Mg3Rh2Hg (C2/m) was studied in DFT-r2SCAN, where its magnetization M equals 0.00 μ_B/atom.
The (100) surface of Cu2HgSiSe2S2 (C2) was studied in DFT-r2SCAN, where its ionization potential equals 5.00 eV.
rhombohedral Mg3MoO6 (No. 148) was studied in DFT-HSE06, where its calculated smallest valence-to-conduction band separation at the same k-point equals 3.94 eV.
monoclinic Zr6Nb2O17 (No. 5) was studied in DFT-HSE06, where its calculated smallest valence-to-conduction band separation at the same k-point equals 4.55 eV and its bandgap calculated with spin–orbit coupling (SOC) equals 4.45 eV.
2H-LiNbS2 was studied in DFT-r2SCAN, where its volumetric mass density equals 4.29 g/cm3, its E_hull (compound itself excluded from the hull) equals -61 meV per atom and its cohesive energy equals 4.98 eV/atom.
cubic Mg7NiO8 (No. 225) was studied in DFT-r2SCAN, where its formation enthalpy equals -2.75 eV/atom.
Within r2SCAN+rVV10, hexagonal Sc4AlN3(10-12) (No. 194) is found to have a surface formation energy of 1.96 J m⁻².
Within DFT-r2SCAN, tetragonal Li2BaBi2 (No. 129) is found to have a volumetric mass density of 6.66 g/cm3, an E_hull (compound itself excluded from the hull) of -20 meV per atom, a cohesive energy of 2.78 eV/atom and a total DOS at the Fermi energy of 0.40 per eV per atom.